| formula | symmetry | case | method | remark | result |
|---|---|---|---|---|---|
| YRu2 | Fd-3m | (111) surface | the study of adsorption in BEEF-vdW (on RPBE's structures) | - | BEEF-vdW ensemble spread of the N* binding energy 0.29 eV |
| Ra3Pd8 | P-4m2 | - | r2SCAN meta-GGA | - | energy above the lowest-energy combination of other phases 51 meV/atom |
| Ga4AsSb3 | - | - | VASP (HSE06, coarse mesh) | - | band-to-band radiative recombination coefficient B 0.783 10⁻¹⁰ cm³/s; base-10 logarithm of the direct hole Auger coefficient -28.83 cm⁶/s; height of the lowest side valley (X or L) -0.220 eV |
| LuSi | Cmcm | (010) slab | DFT (PBE) | - | surface energy γ 1.18 J/m² |
| Se in Al38Ga6In4N48 at −1% strain | - | - | VASP (PBEsol, Makov-Payne) | - | depth of the (+/−) charge transition level -0.133 eV; effective correlation energy U 0.355 eV |
| In in the Cu matrix at +1.5 GPa and a temperature of 430 °C | - | - | PBEsol energies in the five-frequency model | positive pressure is hydrostatic tension | activation energy Q for solute diffusion 1.80 eV |
| Hg2CaF6 | I4/mmm | - | r2SCAN+rVV10 | - | DOS effective mass of electrons m_de 0.44 m_0; m*_e along the lightest axis 0.43 m_0; electron effective mass in the heaviest direction 0.50 m_0; energy separation to the next conduction band at the CBM 2.63 eV; DOS effective mass m_d* for holes 20.33 m_0; lowest hole effective mass in any crystal direction 8.52 m_0 |
| TlPd3H | Pm-3m | - | r2SCAN meta-GGA | - | mass density 12.72 g/cm^3; energy above the lowest-energy combination of other phases -36 meV/atom; crystal binding energy relative to isolated atoms 3.63 eV/atom; D(E_F) 0.08 per eV per atom |
| B4O5S | P2_1/m | - | r2SCAN+rVV10 | - | mass density 2.12 g/cm^3; energy above the lowest-energy combination of other phases 46 meV/atom; crystal binding energy relative to isolated atoms 6.44 eV/atom |
| Pt2AcSi2 | C2/m | (001) slab | r2SCAN meta-GGA | - | surface energy γ 1.13 J/m² |
| BeZrSi | P6_3/mmc | (10-12) slab | PET-MAD | - | E_TS for NH3 dissociation (relaxed and evaluated with an ML potential) -0.66 eV; MLIP molecular adsorption energy of NH3 (MLIP-relaxed structures) -1.34 eV; dissociative adsorption energy of NH3 with fragments on neighboring sites, relaxed and evaluated with a machine-learned potential -2.24 eV |
| CdBaO2 | Pnma | - | r2SCAN meta-GGA | - | formation energy from the elements -2.05 eV/atom |
| magnesium-doped GaAs containing 50 mol% GaSb, with a dopant concentration of 10^16.6 cm⁻³, grown at 700 °C and anion share 0.5 | - | - | VASP (PBEsol with hybrid band edges) | - | log₁₀ of the hole density in cm⁻³ 16.75; log10 of the solubility limit in cm⁻³ 18.90; supersaturation of the dopant -0.747 eV |
| single Nb dopant in HfO2 at a relative chemical potential Δμ(O) of −4.3 eV | - | - | VASP (HSE06 single points, Freysoldt) | Fermi level 2 eV below the conduction edge | E_form 0.535 eV |
| Na-doped SnS (10^18.6 cm⁻³) grown at 300 °C with an anion share of 0.9 | - | - | VASP (PBEsol with hybrid band edges) | - | log₁₀ of the hole density in cm⁻³ 18.61; thermal ionisation energy of the acceptor 0.00140 eV; supersaturation of the dopant -0.257 eV |
| RhTi | P4/mmm | - | r2SCAN+rVV10 | - | magnetic moment per atom 0.00 μ_B/atom |